Calculated properties

Calculations on an O atom (bonded to 1 In, 1 Ga and 1 Zn; 2.57 Å from the defect) at an O vacancy holding two H (charge +2; as one H on metal and a hydroxyl; the missing O was bonded to 2 Ga and 1 Zn; nearest metals Ga at 1.8 Å, Ga at 1.9 Å, Zn at 2.5 Å, Zn at 3.9 Å and Ga at 3.9 Å) in amorphous form of InGaZnO4 with LAK on r²SCAN geometries (remark: such values missed their lab check; a learned potential made the glass) yield a ¹⁷O QCC (C_Q) of 4.63 MHz.

With r²SCAN with semicore states, we obtain for an O atom (bonded to 2 In and 2 Zn at 1.98 to 2.24 Å) in In-Ga-Zn oxide (amorphous, 1:1:2 metal atomic ratio) (defect-free, quenched sample 6) (remark: such values missed their lab check; a learned potential made the glass) a ¹⁷O QCC (C_Q) of 3.81 MHz.

Calculations on an O atom (bonded to 1 In and 2 Ga; 2.97 Å from the defect) at an O vacancy (charge 0; the missing O was bonded to 1 In and 2 Ga; nearest metals Ga at 1.4 Å, In at 1.7 Å, Ga at 2.9 Å, Zn at 3.3 Å and Ga at 3.4 Å) in In-Ga-Zn oxide (amorphous, 1:2:1 metal atomic ratio) with HSE06 on r²SCAN geometries (remark: such values missed their lab check; a learned potential made the glass) yield a ¹⁷O QCC (C_Q) of 5.52 MHz.

Calculations on an O atom (bonded to 1 In, 1 Ga and 1 Zn; 3.23 Å from the defect) at an O vacancy (charge 0; the missing O was bonded to 1 In, 2 Ga and 1 Zn; nearest metals Ga at 1.6 Å, Ga at 1.7 Å, Zn at 1.8 Å, In at 2.8 Å and Ga at 3.2 Å) in In-Ga-Zn oxide (amorphous, 1:3:6 metal atomic ratio) with HSE06 on r²SCAN geometries (remark: such values missed their lab check; a learned potential made the glass) yield a ¹⁷O QCC (C_Q) of 6.02 MHz.

With HSE06 on r²SCAN geometries, we obtain for an O atom (bonded to 1 Ga and 3 Zn; 3.30 Å from the defect) at an O vacancy (charge +2; the missing O was bonded to 4 Zn; nearest metals Zn at 2.2 Å, Zn at 2.6 Å, Zn at 3.0 Å, Ga at 3.1 Å and Zn at 3.2 Å) in a-GaZnO (Ga:Zn = 1:2) (remark: such values missed their lab check; a learned potential made the glass) a ¹⁷O QCC (C_Q) of -2.19 MHz.

Calculations on an O atom (bonded to 4 In; 3.34 Å from the defect) at an O vacancy (charge +2; the missing O was bonded to 3 In and 1 Zn; nearest metals Zn at 2.1 Å, In at 2.4 Å, In at 2.7 Å, In at 2.8 Å and Ga at 3.2 Å) in In-Ga-Zn oxide (amorphous, 4:1:1 metal atomic ratio) with HSE06 on r²SCAN geometries (remark: such values missed their lab check; a learned potential made the glass; includes a lasting rearrangement of the glass; the sign means little, as η is near 1) yield a ¹⁷O QCC (C_Q) of 2.63 MHz.

With DFT (r2SCAN), we obtain for an O atom (of a hydroxyl; neighbours Zn at 2.01 Å (which has 4 O), Zn at 2.05 Å (5 O), In at 2.25 Å (4 O); H at 0.978 Å; 0.98 Å from the defect) at interstitial H (charge -1; as a hydroxyl; nearest metals Zn at 2.3 Å, Ga at 2.5 Å, Zn at 2.6 Å, In at 2.8 Å and Zn at 2.9 Å) in In-Ga-Zn oxide (amorphous, 4:2:3 metal atomic ratio) (remark: such values missed their lab check; a learned potential made the glass; it may ionize in a larger cell; metals trap two of the electrons, and in HSE06 such forms are almost never as stable as charge +1; includes a lasting rearrangement of the glass) a ¹⁷O QCC (C_Q) of -5.10 MHz and an electric field gradient asymmetry parameter of 0.31.

Calculations on an O atom (bonded to 2 In and 2 Zn at 2.00 to 2.18 Å) in In-Ga-Zn oxide (amorphous, 5:1:3 metal atomic ratio) (defect-free, quenched sample 1) with r²SCAN with semicore states (remark: such values missed their lab check; a learned potential made the glass) yield a ¹⁷O QCC (C_Q) of 1.02 MHz.

With DFT (r2SCAN), we obtain for an O atom (bonded to 3 In and 1 Ga; 2.64 Å from the defect) at an O vacancy holding one H (charge -1; as H on metal; the missing O was bonded to 1 In and 2 Ga; nearest metals Ga at 1.8 Å, In at 2.1 Å, Ga at 2.7 Å, In at 3.2 Å and Zn at 3.3 Å) in In-Ga-Zn oxide (amorphous, 2:1:1 metal atomic ratio) (remark: such values missed their lab check; a learned potential made the glass; it may ionize in a larger cell; metals trap two of the electrons, and in HSE06 such forms are almost never as stable as charge +1; includes a lasting rearrangement of the glass) a ¹⁷O QCC (C_Q) of -2.16 MHz and an electric field gradient asymmetry parameter of 0.87.

Calculations on an O atom (bonded to 1 In and 3 Zn; 2.87 Å from the defect) at an O vacancy (charge +2; the missing O was bonded to 2 In and 2 Zn; nearest metals In at 2.1 Å, Zn at 2.6 Å, Zn at 2.6 Å, In at 2.7 Å and Zn at 3.2 Å) in amorphous In-Zn oxide (In:Zn = 1:3) with DFT (r2SCAN) (remark: such values missed their lab check; a learned potential made the glass; includes a lasting rearrangement of the glass; the sign means little, as η is near 1) yield a ¹⁷O QCC (C_Q) of -2.08 MHz and an electric field gradient asymmetry parameter of 0.97.

Calculations on an O atom (bonded to 4 In at 2.10 to 2.38 Å) in amorphous In-Zn oxide (In:Zn = 5:1) (defect-free, quenched sample 1) with LAK on r²SCAN geometries (remark: such values missed their lab check; a learned potential made the glass) yield a ¹⁷O QCC (C_Q) of 2.04 MHz.

Calculations on an O atom (bonded to 2 In and 1 Ga; 3.25 Å from the defect) at interstitial H (charge -1; as H on metal; nearest metals Zn at 1.7 Å, In at 1.8 Å, Ga at 2.8 Å, In at 3.2 Å and Zn at 3.2 Å) in In-Ga-Zn oxide (amorphous, 1:3:2 metal atomic ratio) with LAK on r²SCAN geometries (remark: such values missed their lab check; a learned potential made the glass; the structure isn't a minimum in HSE06; usually not the lowest form at this charge) yield a ¹⁷O QCC (C_Q) of 5.46 MHz.